According to r2SCAN+U+rVV10, monoclinic NiMn2I6 in C2/m has a nickel 3d occupation number per atom of 8.4, a barycentre of the filled part of the Ni 3d band referenced to the valence band edge Ev of -4.03 eV, a manganese 3d occupation number per atom of 5.2, a barycentre of the filled part of the Mn 3d band referenced to the valence band edge Ev of -4.00 eV, an iodine 5p occupation number per atom of 5.5 and a barycentre of the filled part of the I 5p band referenced to the valence band edge Ev of -2.19 eV.

At the r²SCAN level, monoclinic NaTlW2O8 in P2/c shows an oxygen 2p occupation number per atom of 4.8 and a barycentre of the filled part of the O 2p band referenced to the valence band edge Ev of -2.18 eV.

At the r²SCAN level, Sc5CoPd4 in P4/mmm shows a d(log moment)/d(log volume) of 1.40 and an incompressibility K of 116 GPa.

At the r2SCAN+U level, CaV4O4(PO4)4 in P-1 shows a net spin moment of 0.07 μB/atom.

According to r²SCAN, tetragonal ScNb4Mn5 in P4/mmm has an imaginary part of the interband dielectric function at 3 eV of 22 and an imaginary part of the interband dielectric function at 5 eV of 13.

According to r2SCAN+rVV10, KSrInCl6 in P-31c has a mean Bader charge on potassium atoms of 0.87 e, a mean Bader charge on strontium atoms of 1.64 e, a mean Bader charge on indium atoms of 1.76 e and a mean Bader charge on chlorine atoms of -0.71 e.

According to r²SCAN, monoclinic Mg2Pd3Ga2 in C2/m has an elastic constant C11 of 166 GPa, an elastic constant C12 of 72.1 GPa, an elastic constant C13 of 67.9 GPa, an elastic constant C22 of 166 GPa, an elastic constant C23 of 67.3 GPa and an elastic constant C33 of 196 GPa.

At the r²SCAN level, MnCo7 in Fm-3m shows a closest Co–Co contact distance of 2.51 Å and a nearest-neighbour Mn–Co distance of 2.51 Å.

At the r²SCAN level, orthorhombic Ac2(CN2)NCl in Cmmm shows an electron density-of-states effective mass of 1.2 m₀, a NC (300 K) of 3.3e+19 cm⁻³, an energy separation to the next conduction band of 0.68 eV, a valence-band hole effective mass of 1.6 m₀, a valence-band density-of-states effective mass of 1.9 m₀ and an effective DOS Nv (T = 300 K) of 6.7e+19 cm⁻³.

According to r2SCAN+rVV10, monoclinic K3LaCe2Se6 in C2/m has an average volume per atom of 31.4 Å³ per atom.

According to r²SCAN, monoclinic Y6GeAs3S2 in C2/m has a D(EF) of 0.18 per eV per atom.

At the r²SCAN level, orthorhombic ScPtGaGe in Amm2 shows an imaginary part of the interband dielectric function at 3 eV of 16 and an imaginary part of the interband dielectric function at 5 eV of 9.9.

According to r²SCAN, Au5Ge2Sb2 in C2/m has an avg. Bader vol. (Au) of 23.7 Å3, an avg. Bader vol. (Ge) of 17.7 Å3 and an avg. Bader vol. (Sb) of 24.1 Å3.

According to r2SCAN+rVV10, rhombohedral Tl3In4GaI8 in R-3m has a principal EFG component Vzz at the Tl site of 0.93 ×10²¹ V/m², an asymmetry parameter of the electric field gradient at Tl of 0.79, a principal EFG component Vzz at the Ga site of -0.054 ×10²¹ V/m², an asymmetry parameter of the electric field gradient at Ga of 0.00, a size of the Ga NMR quadrupolar coupling CQ of 0.222 MHz and a frequency of the uppermost Ga NQR line of 0.111 MHz.

At the r²SCAN level, Ni2Sb3As in Pm shows an absorption cross section per unit volume of a small sphere in water from 400 to 700 nm of 9.9 μm²/μm³ and an absorption cross section per unit volume of a small sphere in water from 700 to 1350 nm of 3.9 μm²/μm³.

At the r²SCAN level, hexagonal ScCo4In in P6_3mc shows a scandium 3d occupation number per atom of 2.0, a centroid of the occupied Sc 3d PDOS (EF = 0) of -2.31 eV, a cobalt 3d occupation number per atom of 7.8, a centroid of the occupied Co 3d PDOS (EF = 0) of -2.77 eV, an indium 5s occupation number per atom of 1.2 and a centroid of the occupied In 5s PDOS (EF = 0) of -6.85 eV.